Simulation summary

low-density non-crystalline InGaZnO4 (mass density 4.75 g/cm³), Zn atom (neighbours O at 1.90, 1.94, 2.01 and 2.04 Å; nearest metal In at 3.08 Å; 3.99 Å from the defect) at an O vacancy holding one H (charge 0; as H on metal; the missing O was bonded to 3 In; nearest metals In at 2.3 Å, In at 2.3 Å, In at 3.0 Å, Zn at 3.2 Å and Ga at 3.2 Å) by LAK on r²SCAN geometries (remark: not checked against measurements; a learned potential made the glass; the isotropic part lacks core polarization; this form is never the stable one in HSE06) -> ⁶⁷Zn Fermi contact coupling constant 2.7 MHz, ⁶⁷Zn hyperfine tensor eigenvalue closest to zero 1.8 MHz, intermediate-magnitude principal value of the ⁶⁷Zn hyperfine tensor 2.4 MHz, ⁶⁷Zn hyperfine principal value (largest in magnitude) 4.0 MHz